1. a-InGaZnO₄ (cooling rate 270 K/ps), O atom (of a hydroxyl; neighbours In at 2.16 Å (which has 6 O), In at 2.25 Å (6 O), Zn at 2.26 Å (5 O), Zn at 2.45 Å (5 O); H at 0.969 Å; 0.97 Å from the defect) at interstitial H (charge +1; as a hydroxyl; nearest metals In at 2.5 Å, Zn at 2.5 Å, Zn at 2.7 Å, Zn at 2.7 Å and In at 2.7 Å): DFT-r2SCAN (remark: not checked against measurements; a learned potential made the glass; without the cell's charged background, about 0.2 eV higher per unit of positive charge; with the core hole its sign may differ) initial-state O 1s binding-energy shift (relative to its element's mean in the defect-free film) 0.90 eV, initial-state O 1s binding-energy shift (relative to the same atom without the defect) 1.48 eV
2. amorphous ternary oxide containing gallium and zinc in a mole ratio of 2 to 1, O atom (bonded to 2 Ga and 1 Zn; 3.40 Å from the defect) at an O vacancy holding two H (charge 0; as two H on metals; the missing O was bonded to 3 Ga; nearest metals Ga at 1.9 Å, Ga at 2.0 Å, Ga at 2.4 Å, Ga at 3.3 Å and Ga at 3.4 Å): DFT-r2SCAN (remark: not checked against measurements; a learned potential made the glass; with the core hole its sign may differ) initial-state O 1s binding-energy shift (relative to its element's mean in the defect-free film) 0.23 eV, initial-state O 1s binding-energy shift (relative to the same atom without the defect) -0.03 eV
3. amorphous In-Ga-Zn oxide (In:Ga:Zn = 1:1:2), O atom (bonded to 2 In and 1 Zn; 3.12 Å from the defect) at an O vacancy holding two H (charge +2; as one H on metal and a hydroxyl; the missing O was bonded to 2 In and 2 Zn; nearest metals Zn at 1.8 Å, In at 2.1 Å, In at 2.4 Å, Zn at 3.0 Å and Ga at 3.4 Å): DFT-r2SCAN (remark: not checked against measurements; a learned potential made the glass; without the cell's charged background, about 0.2 eV higher per unit of positive charge; with the core hole its sign may differ) initial-state O 1s binding-energy shift (relative to its element's mean in the defect-free film) -0.66 eV, initial-state O 1s binding-energy shift (relative to the same atom without the defect) -0.04 eV
4. amorphous In-Zn oxide (In:Zn = 1:3), O atom (bonded to 3 In and 1 Zn; 3.09 Å from the defect) at an O vacancy holding one H (charge -1; as H on metal; the missing O was bonded to 1 In and 3 Zn; nearest metals Zn at 2.0 Å, Zn at 2.1 Å, Zn at 2.4 Å, In at 2.5 Å and Zn at 3.1 Å): DFT-r2SCAN (remark: not checked against measurements; a learned potential made the glass; it may ionize in a larger cell; metals trap two of the electrons, and in HSE06 such forms are almost never as stable as charge +1; includes a lasting rearrangement of the glass; without the cell's charged background, about 0.2 eV higher per unit of positive charge; with the core hole its sign may differ) initial-state O 1s binding-energy shift (relative to its element's mean in the defect-free film) 0.10 eV, initial-state O 1s binding-energy shift (relative to the same atom without the defect) 0.08 eV
5. amorphous multicomponent oxide with In, Ga and Zn cations in a mole ratio of 1:3:2, O atom (bonded to 2 Ga and 1 Zn; 2.93 Å from the defect) at an O vacancy (charge +2; the missing O was bonded to 2 Ga and 1 Zn; nearest metals Ga at 2.3 Å, Zn at 2.7 Å, Ga at 3.2 Å, Ga at 3.4 Å and Zn at 3.5 Å): DFT-r2SCAN (remark: not checked against measurements; a learned potential made the glass; without the cell's charged background, about 0.2 eV higher per unit of positive charge; with the core hole its sign may differ) initial-state O 1s binding-energy shift (relative to its element's mean in the defect-free film) 0.46 eV, initial-state O 1s binding-energy shift (relative to the same atom without the defect) 0.35 eV
6. amorphous multicomponent oxide with In, Ga and Zn cations in a mole ratio of 3:1:1, O atom (bonded to 2 In and 1 Ga; 3.84 Å from the defect) at interstitial H (charge +1; as a hydroxyl; nearest metals In at 2.5 Å, Zn at 2.6 Å, In at 2.8 Å, In at 2.8 Å and Zn at 2.8 Å): DFT-r2SCAN (remark: not checked against measurements; a learned potential made the glass; includes a lasting rearrangement of the glass; without the cell's charged background, about 0.2 eV higher per unit of positive charge; with the core hole its sign may differ) initial-state O 1s binding-energy shift (relative to its element's mean in the defect-free film) -0.05 eV, initial-state O 1s binding-energy shift (relative to the same atom without the defect) 0.29 eV
7. amorphous ternary oxide containing indium and gallium in a mole ratio of 2 to 1, O atom (bonded to 4 In; 3.17 Å from the defect) at an O vacancy (charge +2; the missing O was bonded to 3 In and 1 Ga; nearest metals In at 2.1 Å, Ga at 2.1 Å, In at 2.4 Å, In at 2.7 Å and Ga at 3.1 Å): DFT-r2SCAN (remark: not checked against measurements; a learned potential made the glass; without the cell's charged background, about 0.2 eV higher per unit of positive charge; with the core hole its sign may differ) initial-state O 1s binding-energy shift (relative to its element's mean in the defect-free film) 0.41 eV, initial-state O 1s binding-energy shift (relative to the same atom without the defect) 0.28 eV
8. amorphous In2O3, O atom (bonded to 3 In; 2.82 Å from the defect) at an O vacancy (charge 0; the missing O was bonded to 3 In; nearest metals In at 1.5 Å, In at 2.0 Å, In at 2.3 Å, In at 3.4 Å and In at 3.6 Å): DFT-r2SCAN (remark: not checked against measurements; a learned potential made the glass; it may ionize in a larger cell; with the core hole its sign may differ) initial-state O 1s binding-energy shift (relative to its element's mean in the defect-free film) -0.07 eV, initial-state O 1s binding-energy shift (relative to the same atom without the defect) 0.18 eV
9. amorphous ternary oxide containing indium and zinc in a mole ratio of 5 to 1, O atom (bonded to 3 In; 2.99 Å from the defect) at interstitial H (charge -1; as a hydroxyl; nearest metals In at 2.4 Å, In at 2.7 Å, In at 2.7 Å, In at 2.7 Å and In at 2.8 Å): DFT-r2SCAN (remark: not checked against measurements; a learned potential made the glass; it may ionize in a larger cell; metals trap two of the electrons, and in HSE06 such forms are almost never as stable as charge +1; without the cell's charged background, about 0.2 eV higher per unit of positive charge; with the core hole its sign may differ) initial-state O 1s binding-energy shift (relative to its element's mean in the defect-free film) -0.20 eV, initial-state O 1s binding-energy shift (relative to the same atom without the defect) -0.21 eV
10. amorphous In-Ga-Zn oxide (In:Ga:Zn = 1:1:4), O atom (bonded to 1 Ga and 2 Zn; 3.63 Å from the defect) at an O vacancy (charge +2; the missing O was bonded to 1 In and 3 Zn; nearest metals In at 2.0 Å, Zn at 2.4 Å, Zn at 2.4 Å, Zn at 2.5 Å and Zn at 3.1 Å): DFT-r2SCAN (remark: not checked against measurements; a learned potential made the glass; without the cell's charged background, about 0.2 eV higher per unit of positive charge; with the core hole its sign may differ) initial-state O 1s binding-energy shift (relative to its element's mean in the defect-free film) 0.01 eV, initial-state O 1s binding-energy shift (relative to the same atom without the defect) 0.27 eV
11. amorphous multicomponent oxide with In, Ga and Zn cations in a mole ratio of 1:2:1, O atom (bonded to 2 In and 1 Ga; 2.79 Å from the defect) at interstitial H (charge -1; as H on metal; nearest metals Ga at 1.6 Å, Ga at 2.4 Å, Ga at 2.7 Å, Ga at 2.8 Å and Zn at 3.4 Å): DFT-r2SCAN (remark: not checked against measurements; a learned potential made the glass; usually not the lowest form at this charge; without the cell's charged background, about 0.2 eV higher per unit of positive charge; with the core hole its sign may differ) initial-state O 1s binding-energy shift (relative to its element's mean in the defect-free film) -0.47 eV, initial-state O 1s binding-energy shift (relative to the same atom without the defect) -0.09 eV
12. amorphous multicomponent oxide with In, Ga and Zn cations in a mole ratio of 4:1:1, O atom (bonded to 2 In and 1 Ga; 3.76 Å from the defect) at an O vacancy (charge 0; the missing O was bonded to 1 In and 2 Ga; nearest metals Ga at 1.4 Å, In at 1.9 Å, Ga at 2.0 Å, In at 3.5 Å and In at 3.6 Å): DFT-r2SCAN (remark: not checked against measurements; a learned potential made the glass; with the core hole its sign may differ) initial-state O 1s binding-energy shift (relative to its element's mean in the defect-free film) -0.44 eV, initial-state O 1s binding-energy shift (relative to the same atom without the defect) -0.10 eV